Simulation summary

When V2WSi6 (space group C222, no. 21) is calculated with DFT-PBEsol, the lowest q = 0 optical phonon frequency ν_opt (minus sign if imaginary) is 156.7 cm^-1, the e-ph coupling constant is 0.287 and the electron mean free path at 300 K is 6.660 nm.
We ran DFT (r2SCAN) on Ga3Al2Bi3Sb2 (space group C2, no. 5) ((001) in-plane biaxial strain of +2.4%) and found that its lowest q = 0 optical phonon frequency ν_opt (minus sign if imaginary) is 55.20 cm^-1.
We ran optB88-vdW on NiSn (space group P2_13, no. 198) and found that its lowest q = 0 optical phonon frequency ν_opt (minus sign if imaginary) is 75.53 cm^-1.
When Fr2NaGaCl5F (space group I4mm, no. 107) (sheared by +5.4% between the [110] and [001] axes) is calculated with r²SCAN+D3(BJ)-ATM, the lowest q = 0 optical phonon frequency ν_opt (minus sign if imaginary) is 25.72 cm^-1, the mean electronic dielectric constant ε_∞ is 2.862 and the directionally averaged long-wavelength refractive index is 1.692.
We ran DFT-PBEsol on CGe3Si6 (space group Imm2) and found that its lowest q = 0 optical phonon frequency ν_opt (minus sign if imaginary) is 76.70 cm^-1.
When LaAuPdGe2 (space group I-4m2, no. 119) is calculated with DFT-PBEsol, the lowest q = 0 optical phonon frequency ν_opt (minus sign if imaginary) is 37.46 cm^-1, the phonon-limited in-plane resistivity ρ_ab at 300 K is 28.41 μΩ·cm, the phonon-limited resistivity along the c axis at 300 K is 12.72 μΩ·cm, the e-ph coupling constant is 0.487 and the electron mean free path at 300 K is 7.075 nm.
We ran SevenNet-l3i5 (machine-learned potential) on NbRu3Si4 (space group R3) and found that its lowest q = 0 optical phonon frequency ν_opt (minus sign if imaginary) is 98.12 cm^-1.
We ran PET-OMat-S (machine-learned potential) on Pb2CrSbO6 (space group C2/m) and found that its lowest q = 0 optical phonon frequency ν_opt (minus sign if imaginary) is 34.31 cm^-1.